Computed values

B on the Ga site (B_{Ga}) in zinc-blende GaAs (at the chemical-potential limit giving the lowest formation energy, Δμ(B) = -0.24 eV, Δμ(Ga) = -0.9 eV (elemental references)) was studied in r2SCAN with HSE06 band edges (remark: not checked against measurements), where its charge-state 0 formation energy (E_F at the VB maximum) equals 1.07 eV and its formation energy with the Fermi level at midgap equals 1.07 eV. Pt on the Si site (Pt_{Si}) in Si₂ON₂ in Cmc2₁ (at the chemical-potential limit giving the lowest formation energy, Δμ(Pt) = -0.31 eV, Δμ(Si) = -1.69 eV (elemental references)) was studied in r2SCAN with HSE06 band edges (remark: not converged with the cell's size; not checked against measurements), where its charge-state +2 formation energy (E_F at the VB maximum) equals 6.45 eV, its charge-state +1 formation energy (E_F at the VB maximum) equals 6.70 eV, its charge-state 0 formation energy (E_F at the VB maximum) equals 8.10 eV, its charge-state -1 formation energy (E_F at the VB maximum) equals 10.69 eV, its charge-state -2 formation energy (E_F at the VB maximum) equals 14.77 eV and its formation energy with the Fermi level at midgap equals 7.38 eV. Sc on the B site (Sc_{B}) in h-BN in P6₃/mmc (at the chemical-potential limit giving the lowest formation energy, Δμ(Sc) = -2.06 eV, Δμ(B) = -0.35 eV (elemental references)) was studied in r2SCAN+rVV10 with HSE06 band edges + a polaron self-interaction correction (remark: not converged with the cell's size; not checked against measurements), where its charge-state +1 formation energy (E_F at the VB maximum) equals 3.27 eV. Within r2SCAN with HSE06 band edges, Si on the Zn site (Si_{Zn}) in inverse spinel Zn₂SnO₄ in P4₁22 (at the 4c position, 4 × O at ⟨d⟩ = 1.99 Å, under the growth limit most favourable to the dopant (Δμ_Si = -3.68 eV, Δμ_Zn = -0.48 eV, zero = pure element)) (remark: not checked against measurements) is found to have a charge-state +2 formation energy (E_F at the VB maximum) of -4.29 eV and a formation energy with the Fermi level at midgap of -1.01 eV. Within r2SCAN with HSE06 band edges, Si on the Hf site (Si_{Hf}) in HfZrO₄ in Cmmm (at the chemical-potential limit giving the lowest formation energy, Δμ(Si) = -7.11 eV, Δμ(Hf) = -9.21 eV (elemental references)) (remark: the host itself is unstable; the chemical potentials are unsure; not checked against measurements) is found to have a charge-state +3 formation energy (E_F at the VB maximum) of 0.67 eV, a charge-state 0 formation energy (E_F at the VB maximum) of 2.39 eV, a charge-state -2 formation energy (E_F at the VB maximum) of 12.03 eV and a formation energy with the Fermi level at midgap of 2.39 eV. H on the Sb site (H_{Sb}) in AlSb in F4̄3m (at the chemical-potential limit giving the lowest formation energy, Δμ(H) = -0.71 eV, Δμ(Sb) = -0.48 eV (elemental references)) was studied in r2SCAN+rVV10 with HSE06 band edges (remark: not checked against measurements), where its charge-state +2 formation energy (E_F at the VB maximum) equals 2.66 eV, its charge-state +1 formation energy (E_F at the VB maximum) equals 3.29 eV, its charge-state 0 formation energy (E_F at the VB maximum) equals 3.57 eV, its charge-state -1 formation energy (E_F at the VB maximum) equals 4.54 eV, its charge-state -2 formation energy (E_F at the VB maximum) equals 5.56 eV and its formation energy with the Fermi level at midgap equals 3.57 eV. Within r2SCAN+rVV10 with HSE06 band edges, an interstitial O atom (Oᵢ) in 1T-HfS₂ (best-case growth conditions for incorporation, μ_O = -3.31 eV with the elemental standard state as zero) (remark: a lower state may be missing; not checked against measurements) is found to have a charge-state 0 formation energy (E_F at the VB maximum) of 2.27 eV, a charge-state -2 formation energy (E_F at the VB maximum) of 4.97 eV and a formation energy with the Fermi level at midgap of 2.27 eV. Cl on the O site (Cl_{O}) in alpha-Al₂O₃ in R3̄c (at the chemical-potential limit giving the lowest formation energy, Δμ(Cl) = -2.38 eV, Δμ(O) = -5.51 eV (elemental references)) was studied in r2SCAN with HSE06 band edges (remark: not converged with the cell's size; not checked against measurements), where its charge-state +1 formation energy (E_F at the VB maximum) equals -0.95 eV, its charge-state -1 formation energy (E_F at the VB maximum) equals 14.98 eV and its formation energy with the Fermi level at midgap equals 3.11 eV. An interstitial Cr atom (Crᵢ) in zinc-blende GaP (best-case growth conditions for incorporation, μ_Cr = -0.14 eV with the elemental standard state as zero) was studied in r2SCAN with HSE06 band edges (remark: a lower state may be missing; not checked against measurements), where its charge-state +2 formation energy (E_F at the VB maximum) equals 0.98 eV, its charge-state +1 formation energy (E_F at the VB maximum) equals 1.11 eV, its charge-state 0 formation energy (E_F at the VB maximum) equals 3.11 eV, its charge-state -1 formation energy (E_F at the VB maximum) equals 5.36 eV and its formation energy with the Fermi level at midgap equals 2.24 eV. Within r2SCAN with HSE06 band edges, Al on a lattice site (Al_{Ge}) in diamond-cubic Ge (at the chemical-potential limit giving the lowest formation energy, Δμ(Al) = 0 eV, Δμ(Ge) = 0 eV (elemental references)) (remark: an unsure finite-size correction; not checked against measurements) is found to have a charge-state -1 formation energy (E_F at the VB maximum) of 0.32 eV and a formation energy with the Fermi level at midgap of -0.06 eV. Within r2SCAN with HSE06 band edges, an interstitial Cr atom (Crᵢ) in rhombohedral LiNbO₃ in R3c (best-case growth conditions for incorporation, μ_Cr = -0.8 eV with the elemental standard state as zero) (remark: a lower state may be missing; the guest may have taken a host atom's site; not checked against measurements) is found to have a charge-state +3 formation energy (E_F at the VB maximum) of -10.49 eV and a formation energy with the Fermi level at midgap of -2.95 eV. Within hybrid DFT (HSE06), N on the O site (N_{O}) in t-HfO₂ (atoms exchanged with reservoirs of the pure elements) (remark: an unsure finite-size correction; not checked against measurements) is found to have a charge-state +5 formation energy (E_F at the VB maximum) of -5.32 eV. Interstitial Pt in beta-Si3N4 in P63/m (in the growth that favours it most, with chemical potentials relative to the elements of -0.35 eV for Pt) was studied in r2SCAN with HSE06 band edges (remark: a lower state may be missing; an unsure finite-size correction; not checked against measurements), where its charge-state +4 formation energy (E_F at the VB maximum) equals 2.82 eV and its charge-state +3 formation energy (E_F at the VB maximum) equals 2.06 eV. K on C's site in C in Fd-3m (in the growth that favours it most, with chemical potentials relative to the elements of -0.47 eV for K and 0.12 eV for C) was studied in r2SCAN with HSE06 band edges (remark: not converged with the cell's size; not checked against measurements), where its charge-state +1 formation energy (E_F at the VB maximum) equals 17.82 eV, its charge-state 0 formation energy (E_F at the VB maximum) equals 20.09 eV, its charge-state -1 formation energy (E_F at the VB maximum) equals 23.34 eV, its charge-state -2 formation energy (E_F at the VB maximum) equals 27.72 eV and its formation energy with the Fermi level at midgap equals 20.09 eV. Within r2SCAN with HSE06 band edges + a hydrogenic model with r2SCAN's band mass, P on the Ge site (P_{Ge}) in rutile GeO₂ in P4₂/mnm (Δμ_P = 0 eV, Δμ_Ge = 0 eV, relative to the elemental phases) (remark: not checked against measurements) is found to have a charge-state 0 formation energy (E_F at the VB maximum) of 1.53 eV. Ni on the Ti site (Ni_{Ti}) in anatase TiO₂ in I4₁/amd (at the chemical-potential limit giving the lowest formation energy, Δμ(Ni) = -1.38 eV, Δμ(Ti) = -7.8 eV (elemental references)) was studied in r2SCAN with HSE06 band edges (remark: the defect may not keep this charge in a larger cell; not checked against measurements), where its charge-state +4 formation energy (E_F at the VB maximum) equals -0.23 eV. Within r2SCAN with HSE06 band edges, B on N's site in GaAl7N8 in Cm (an ordered alloy, on the 4b site with 3 Al + 1 Ga neighbours at a mean 1.90 Å, in the growth that favours it most, with chemical potentials relative to the elements of -1.45 eV for B and -1.3 eV for N) (remark: not checked against measurements) is found to have a charge-state +1 formation energy (E_F at the VB maximum) of 5.18 eV, a charge-state 0 formation energy (E_F at the VB maximum) of 7.03 eV, a charge-state -1 formation energy (E_F at the VB maximum) of 9.88 eV, a charge-state -2 formation energy (E_F at the VB maximum) of 13.66 eV and a formation energy with the Fermi level at midgap of 7.03 eV. Within r2SCAN with HSE06 band edges, Se on a lattice site (Se_{Si}) in diamond cubic Si (at the chemical-potential limit giving the lowest formation energy, Δμ(Se) = -0.77 eV, Δμ(Si) = 0 eV (elemental references)) (remark: not checked against measurements) is found to have a charge-state +2 formation energy (E_F at the VB maximum) of 0.98 eV, a charge-state +1 formation energy (E_F at the VB maximum) of 1.42 eV, a charge-state 0 formation energy (E_F at the VB maximum) of 2.27 eV and a formation energy with the Fermi level at midgap of 1.99 eV. An interstitial Cu atom (Cuᵢ) in rhombohedral GeTe (best-case growth conditions for incorporation, μ_Cu = -0.2 eV with the elemental standard state as zero) was studied in r2SCAN+rVV10 with HSE06 band edges (remark: a lower state may be missing; not checked against measurements), where its charge-state +1 formation energy (E_F at the VB maximum) equals 0.94 eV, its charge-state -1 formation energy (E_F at the VB maximum) equals 2.71 eV and its formation energy with the Fermi level at midgap equals 1.30 eV. An interstitial W atom (Wᵢ) in wurtzite InN (with Δμ_W = -1.09 eV relative to the elemental phase) was studied in r2SCAN with HSE06 band edges (remark: an unsure finite-size correction; a lower state may be missing; the guest may have taken a host atom's site; not checked against measurements), where its charge-state +6 formation energy (E_F at the VB maximum) equals 0.00 eV and its formation energy with the Fermi level at midgap equals 2.03 eV. Within r2SCAN with HSE06 band edges, Al on Ti's site in Pb2ZrTiO6 in R3m (in the growth that favours it most, with chemical potentials relative to the elements of -6.62 eV for Al and -8.05 eV for Ti) (remark: not checked against measurements) is found to have a charge-state +1 formation energy (E_F at the VB maximum) of 1.75 eV, a charge-state -1 formation energy (E_F at the VB maximum) of 1.97 eV and a formation energy with the Fermi level at midgap of 0.03 eV. An interstitial Cu atom (Cuᵢ) in beta-Ga₂O₃ (best-case growth conditions for incorporation, μ_Cu = 0 eV with the elemental standard state as zero) was studied in r2SCAN with HSE06 band edges + a hydrogenic model with r2SCAN's band mass (remark: a lower state may be missing; not checked against measurements), where its charge-state 0 formation energy (E_F at the VB maximum) equals 3.78 eV. An interstitial Mg atom (Mgᵢ) in anosovite-type Ta₃N₅ (with Δμ_Mg = -1.96 eV relative to the elemental phase) was studied in r2SCAN with HSE06 band edges + a hydrogenic model with r2SCAN's band mass (remark: a lower state may be missing; not checked against measurements), where its charge-state +1 formation energy (E_F at the VB maximum) equals -0.51 eV and its charge-state 0 formation energy (E_F at the VB maximum) equals 1.75 eV. C on the Bi site (C_{Bi}) in rhombohedral Bi₂Te₃ (at the chemical-potential limit giving the lowest formation energy, Δμ(C) = 0 eV, Δμ(Bi) = -0.67 eV (elemental references)) was studied in r2SCAN+rVV10 with HSE06 band edges (remark: not checked against measurements), where its charge-state +3 formation energy (E_F at the VB maximum) equals 4.21 eV, its charge-state +1 formation energy (E_F at the VB maximum) equals 4.16 eV, its charge-state 0 formation energy (E_F at the VB maximum) equals 4.13 eV, its charge-state -1 formation energy (E_F at the VB maximum) equals 4.80 eV and its formation energy with the Fermi level at midgap equals 4.13 eV.